DFT results

Task: estimate the PBE0-D3(BJ) result for the gas-phase reaction Sr(mmp)2 → Sr(mmp) + mmp (mmp: 1-methoxy-2-methyl-2-propoxo) (remark: not checked against measurements).
Answer: bond strength as the dissociation enthalpy at T = 298 K 410.0 kJ mol⁻¹ and entropy change of the reaction at 298 K and 1 bar 203 J/(mol K)

Q: What does PBE0-D3(BJ) give for the gas-phase reaction RhF2 → RhF + F (remark: not checked against measurements; spin-orbit coupling is treated only roughly)?
A: The bond strength as the dissociation enthalpy at T = 298 K is 429.4 kJ mol⁻¹ and the entropy change of the reaction at 298 K and 1 bar is 128 J/(mol K).

Task: estimate the PBE0-D3(BJ) result for the gas-phase reaction Co(CO)2(NO)(N2) → Co(CO)(NO)(N2) + CO (remark: this method missed its lab check; the functionals disagree widely).
Answer: bond strength as the dissociation enthalpy at T = 298 K 134.6 kJ mol⁻¹ and entropy change of the reaction at 298 K and 1 bar 161 J/(mol K)

Q: What does ωB97M-V//PBE0-D3(BJ) give for the gas-phase reaction Fe(CO)4(PEt3) → Fe(CO)4 + PEt3 (remark: this method missed its lab check; unsure, as CCSD(T) disagrees; a ground state's spin is unsure)?
A: The bond strength as the dissociation enthalpy at T = 298 K is 194.8 kJ mol⁻¹, the Gibbs energy change on reaction at 298 K and 1 bar is 127 kJ mol⁻¹, the Gibbs energy change on reaction at 500 K and 1 bar is 81 kJ mol⁻¹ and the Gibbs energy change on reaction at 700 K and 1 bar is 35 kJ mol⁻¹.

Q: What does ωB97M(2)//PBE0-D3(BJ) give for the gas-phase reaction ScCl2(hmds) → ScCl2 + hmds (hmds: bis(trimethylsilyl)amido) (remark: not checked against measurements)?
A: The bond strength as the dissociation enthalpy at T = 298 K is 500.5 kJ mol⁻¹.

Q: What does ωB97M-V//PBE0-D3(BJ) give for the gas-phase reaction GeH3(NH2) → GeH3 + NH2 (remark: not checked against measurements)?
A: The bond strength as the dissociation enthalpy at T = 298 K is 346.9 kJ mol⁻¹, the Gibbs energy change on reaction at 298 K and 1 bar is 303 kJ mol⁻¹, the Gibbs energy change on reaction at 500 K and 1 bar is 272 kJ mol⁻¹ and the Gibbs energy change on reaction at 700 K and 1 bar is 242 kJ mol⁻¹.

Task: estimate the CCSD(T)//PBE0-D3(BJ) result for the gas-phase reaction Ru(acac)2(CO)2 → Ru(acac)2(CO) + CO (acac: acetylacetonato).
Answer: bond strength as the dissociation enthalpy at T = 298 K 166.6 kJ mol⁻¹

Task: estimate the PBE0-D3(BJ) result for the gas-phase reaction SiCl3(OtBu) → SiCl3 + OtBu (remark: not checked against measurements).
Answer: bond strength as the dissociation enthalpy at T = 298 K 466.1 kJ mol⁻¹ and entropy change of the reaction at 298 K and 1 bar 187 J/(mol K)

Q: What does ωB97M-V//PBE0-D3(BJ) give for the gas-phase reaction WCl5(C2H4) → WCl5 + C2H4 (remark: this method missed its lab check; spin-orbit coupling is treated only roughly)?
A: The bond strength as the dissociation enthalpy at T = 298 K is 30.1 kJ mol⁻¹, the Gibbs energy change on reaction at 298 K and 1 bar is -17 kJ mol⁻¹, the Gibbs energy change on reaction at 500 K and 1 bar is -48 kJ mol⁻¹ and the Gibbs energy change on reaction at 700 K and 1 bar is -77 kJ mol⁻¹.

Task: estimate the CCSD(T)//PBE0-D3(BJ) result for the gas-phase reaction SBr2 → SBr + Br (remark: not checked against measurements).
Answer: bond strength as the dissociation enthalpy at T = 298 K 196.6 kJ mol⁻¹

Q: What does r²SCAN-D4//PBE0-D3(BJ) give for the gas-phase reaction HfF2Cl2 → HfFCl2 + F (remark: not checked against measurements)?
A: The bond strength as the dissociation enthalpy at T = 298 K is 660.5 kJ mol⁻¹.

Task: estimate the r²SCAN-D4//PBE0-D3(BJ) result for the gas-phase reaction Hf(NHMe)(OMe)3 → Hf(OMe)3 + NHMe (remark: not checked against measurements).
Answer: bond strength as the dissociation enthalpy at T = 298 K 370.6 kJ mol⁻¹